First-principles data

Cs2PdAt2Cl4 [I4/mmm] was studied in r2SCAN+rVV10, where its average volume of cesium atoms by Bader partitioning equals 38.1 Å³, its average volume of palladium atoms by Bader partitioning equals 15.7 Å³, its average volume of astatine atoms by Bader partitioning equals 43.6 Å³ and its average volume of chlorine atoms by Bader partitioning equals 30.0 Å³. Within r2SCAN+rVV10, K2[B(OH)3](C2O4) [Pnma] is found to have an average volume of potassium atoms by Bader partitioning of 18.8 Å³, an average volume of hydrogen atoms by Bader partitioning of 1.6 Å³, an average volume of boron atoms by Bader partitioning of 1.6 Å³, an average volume of carbon atoms by Bader partitioning of 5.2 Å³ and an average volume of oxygen atoms by Bader partitioning of 17.3 Å³.